Simulation summary

compound; space group; functional; result; expt.
stannite copper cadmium tin selenide; -; PBE; "density 5.51 g/cm³; energy above competing phases 8 meV/atom; cohesive energy 3.05 eV/atom; states at Fermi level 0.01 per eV per atom"; density 5.75 g/cm³ (tetragonal)
orthorhombic vanadous chloride; Pmma; HSE06; formation energy -1.7 eV per atom; VCl2 (CdI2 type, P-3m1): formation enthalpy -110 kcal/mol (298 K)
monoclinic Ag1 F6 I2 Sb1; P2/m; r2SCAN; "density 4.33 g/cm³; energy above competing phases 8 meV/atom; cohesive energy 3.09 eV/atom; states at Fermi level 0.08 per eV per atom"; -
trigonal Al1 Ge1 H1 Sr1; P3m1; r2SCANh; energy above competing phases 9 meV/atom; -
SrIBr; P21/c; r2SCAN+rVV10; "density 4.19 g/cm³; cohesive energy 3.78 eV/atom"; -
trigonal Ba1 Cd1 O8 S2; P-3; HSE06; volume 15 Å³ per atom; -
trigonal Cl6 Cs2 Na1 Ru1; P-3m1; r2SCAN; magnetic moment 0.1 μB per atom; -
KIF3; P42/mmc; PBE; volume 32 Å³ per atom; -
Ta3TeI7; P3m1; vdW-DF-cx; "density 7.57 g/cm³; energy above competing phases -35 meV/atom"; -
tetragonal Cl2 Cr1 Rb1; P4/mmm; r2SCAN+U; "density 2.59 g/cm³; energy above competing phases 301 meV/atom"; -
LiAgBr4; C2/c; rev-vdW-DF2; formation energy -0.6 eV per atom; -
orthorhombic As1 C1 V3; Cmcm; r2SCAN; magnetic moment 0.0 μB per atom; -